Computed values

| compound | symmetry | theory | bulk modulus [GPa] |
|---|---|---|---|
| HfB4H16 | P-43m, no. 215 | r2SCAN+rVV10 | 8 |
| Au2V6CN | P4/mmm, no. 123 | DFT (r2SCAN) | 192 |
| Au2CuCa2 | Immm, no. 71 | DFT (r2SCAN) | 66 |
| Na2SO4·8H2O | P-1, no. 2 | r2SCAN+rVV10 | 31 |
| NiCuSb2 | P-3m1 | DFT (r2SCAN) | 102 |
| Ta3Bi2S6 | P63/mcm, no. 193 | DFT (r2SCAN) | 76 |
| TaWCr2 | Fm-3m | DFT (r2SCAN) | 267 |
| Zr4AlSe8 | F-43m, no. 216 | DFT (r2SCAN) | 61 |
| PtCoCuS4 | Imma, no. 74 | DFT (r2SCAN) | 119 |
| ZnAgLa | C2/m, no. 12 | DFT (r2SCAN) | 58 |
| K2ScSi4O10F | I4/m | DFT (r2SCAN) | 76 |
| MoHf2C3 | P-3m1, no. 164 | DFT (r2SCAN) | 280 |
| Ni3O8 | R-3, no. 148 | r2SCAN+U | 123 |
| RuFeTi4 | Amm2, no. 38 | DFT (r2SCAN) | 144 |
| AgPt8 | I4/mmm, no. 139 | DFT (r2SCAN) | 250 |
| Mn2Fe3NbP6O24 | R3, no. 146 | r2SCAN+U | 133 |
| AlGaPd2Ba | P4/nmm, no. 129 | DFT (r2SCAN) | 57 |
| BaAs3 | C2/m, no. 12 | r2SCAN+rVV10 | 43 |
| La3Mg4Ni4 | Immm | DFT (r2SCAN) | 59 |
| Bi2Sr2O5 | P21/c, no. 14 | DFT (r2SCAN) | 58 |
| CaSmCuO3Cl | P4/nmm | DFT (r2SCAN) | 82 |
| Ga6Hf10N | P-31m, no. 162 | DFT (r2SCAN) | 138 |
| GaPd6Cr | P4/mmm, no. 123 | DFT (r2SCAN) | 172 |
| Nb2Ta6Ti | P-3m1, no. 164 | DFT (r2SCAN) | 185 |